We ran DFT-PBEsol on an aluminum-for-germanium substitution (Al$_{Ge}$) in tetragonal Li$_{2}$SrGeS$_{4}$ (space group I$\bar{4}$2m, no. 121) (1-in-4 doping, with +0.8% equibiaxial strain parallel to (001)) and found that its calculated widest gap near the Fermi level is 2.124 eV and its calculated gap between filled and empty levels is 0.000 eV. In experiments on undoped Li2SrGeS4 (tetragonal, I-42m), the band gap is 3.75 eV.
When a bismuth-for-selenium substitution (Bi$_{Se}$) in a sheet of HfNbSeSTe$_{2}$ (1 out of 6) is calculated with DFT-PBEsol, the lattice constant a is 7.191 Å, the lattice constant b is 12.29 Å, the height between the outermost atoms is 3.958 Å, the mean distance from the doped site to its 3 nearest neighbours is 3.128 Å and the change in area per atom is -1.414 %.